DFT results

formula	case	theory	remark	TS Ir···O distance (bond cleavage) [angstrom]	abs(ν_imag) at the TS, rigid slab [cm⁻¹]	net Bader charge on the adsorbate in the activated complex [e]	zero-point energy correction to the forward activation energy [eV]
step Ir(acac)(CO)2* → Ir(CO)2* + acac* on an Ir(111) slab carrying 6.2 preadsorbed CH3 per nm²	1.61 nm² cell, acac: acetylacetonate	rev-vdW-DF2	DFT didn't follow the whole path	2.65	45	-0.53	-0.07